DFT results

NpTeCl (Pmmn) | r²SCAN+rVV10 | effective electron mass in the b direction: 2.9 mₑ | electron effective mass along [100]: 3.0 mₑ | m_e* along c: 17 mₑ
CdTi(PO4)2 (#12) | r2SCAN | effective electron mass in the b direction: 1.4 mₑ | m_e* (13° from c*): 14 mₑ | electron effective mass in a direction tilted 13 degrees from the a axis: 36 mₑ
KBaNpS4 (I4mm) | r²SCAN+rVV10 | electron effective mass in the ab plane: 3.7 mₑ | m_e* along c: 37 mₑ
Ta4S9Br8 (#107) | r²SCAN+rVV10 | electron effective mass in the ab plane: 3.0 mₑ | m_e* along c: 5.2 mₑ
Cs5SiAs3 (Pnma) | r²SCAN+rVV10 | effective electron mass in the b direction: 1.1 mₑ | electron effective mass along [100]: 1.3 mₑ | m_e* along c: 5.5 mₑ
Mn12O7F17 (#1) | r²SCAN+U | electron mass 11° off the [1−10] direction: 2.6 mₑ | m_e* (11° from c*): 5.1 mₑ
Ba2ZnBiP (#11) | r²SCAN+rVV10 | effective electron mass in the b direction: 0.43 mₑ | m_e* at 20° from the (100) plane normal: 0.53 mₑ | m_e* (20° from [001]): 1.0 mₑ
(H3O)Cl·H2O (P21/c) | r²SCAN+rVV10 | m_e* (19° from c*): 0.43 mₑ | effective electron mass in the b direction: 0.44 mₑ | electron effective mass in a direction tilted 19 degrees from the a axis: 0.46 mₑ
C8H8HoNO9 (P-1) | r²SCAN+rVV10 | electron mass 11° off the [011] direction: 8.7 mₑ | electron effective mass in a direction tilted 11 degrees from the a axis: 22 mₑ
LaP3O9 (#20) | r2SCAN | m_e* along c: 6.5 mₑ
Ag6BrF7 (#146) | r2SCAN | electron effective mass in the ab plane: 2.8 mₑ | m_e* along c: 33 mₑ
NaBaAsO4 (P3m1) | r2SCAN | electron effective mass in the ab plane: 0.47 mₑ | m_e* along c: 0.44 mₑ
C22H25NO5S (#1) | r²SCAN+rVV10 | electron mass 20° off the [110] direction: 18 mₑ
CsBa2I5 (#71) | r²SCAN+rVV10 | effective electron mass in the b direction: 0.68 mₑ | electron effective mass along [100]: 0.69 mₑ | m_e* along c: 1.1 mₑ
MgSnP14 (#62) | r2SCAN | effective electron mass in the b direction: 0.51 mₑ | m_e* along c: 1.4 mₑ | electron effective mass along [100]: 7.6 mₑ
Ba3InP3 (Cmce) | r²SCAN+rVV10 | m_e* along c: 0.45 mₑ | effective electron mass in the b direction: 0.79 mₑ | electron effective mass along [100]: 0.85 mₑ
PbC10N2H8Br2 (C2/m) | r²SCAN+rVV10 | effective electron mass in the b direction: 2.2 mₑ | m_e* at 2° from the (100) plane normal: 3.4 mₑ | m_e* (2° from [001]): 8.1 mₑ
C13H11ClF2N2O3 (#2) | r²SCAN+rVV10 | effective mass of electrons in the [110] direction: 1.1 mₑ | electron mass 19° off the [1−10] direction: 27 mₑ
CoCrWO6 (P42nm) | r²SCAN+U | electron effective mass in the ab plane: 1.1 mₑ | m_e* along c: 1.3 mₑ
Zr2O(AsO4)2 (#12) | r2SCAN | effective electron mass in the b direction: 2.4 mₑ | electron effective mass in a direction tilted 16 degrees from the a axis: 4.2 mₑ | m_e* (16° from c*): 10 mₑ
SrScPuO6 (#163) | r2SCAN | electron effective mass in the ab plane: 19 mₑ | m_e* along c: 28 mₑ
orthorhombic AgSCN | r2SCAN | m_e* along c: 0.50 mₑ | effective electron mass in the b direction: 0.92 mₑ | electron effective mass along [100]: 1.4 mₑ
Cu3Mg2SbO6 (R-3c) | r2SCAN | electron effective mass in the ab plane: 0.77 mₑ | m_e* along c: 0.55 mₑ
Ca3Mn2Si3O12 (#88) | r²SCAN+U | electron effective mass in the ab plane: 15 mₑ | m_e* along c: 48 mₑ
RbUBr6 (#148) | r²SCAN+rVV10 | electron effective mass in the ab plane: 9.1 mₑ | m_e* along c: 4.7 mₑ
YAlSe3 (#6) | r²SCAN+rVV10 | effective electron mass in the b direction: 0.27 mₑ | m_e* (8° from [001]): 0.96 mₑ | m_e* at 8° from the (100) plane normal: 1.6 mₑ
Ce3BiO4Cl4 (#25) | r²SCAN+U | electron effective mass along [100]: 2.0 mₑ | effective electron mass in the b direction: 2.2 mₑ | m_e* along c: 16 mₑ
Ag2TcBr6 (#148) | r²SCAN+rVV10 | electron effective mass in the ab plane: 2.3 mₑ | m_e* along c: 5.7 mₑ
InS (#166) | r2SCAN | electron effective mass in the ab plane: 0.32 mₑ | m_e* along c: 0.13 mₑ [experiment: InS (orthorhombic, Pnnm): electron mass = 0.4 m_e]
AcMgReO6 (P312) | r2SCAN | electron effective mass in the ab plane: 1.4 mₑ | m_e* along c: 1.2 mₑ
La6Ga11TaO28 (C2) | r2SCAN | m_e* along c: 0.43 mₑ | effective electron mass in the b direction: 0.60 mₑ | electron effective mass perpendicular to the bc plane: 0.62 mₑ
BiScMoO6 (#163) | r2SCAN | electron effective mass in the ab plane: 0.89 mₑ | m_e* along c: 0.64 mₑ